DFT results

## ordered Mg0.5Zn0.5O in P3m1, #156, Al_Mg, under the most favorable growth conditions for the defect
r²SCAN with HSE06 band edges results
formation energy with the Fermi level at midgap: -0.93 eV

## MgHgSe2 in P-4m2, Mg vacancy, in the growth that favours it most
r²SCAN+rVV10 with HSE06 band edges results
remark: further charges may be stable
formation energy with the Fermi level at midgap: 1.69 eV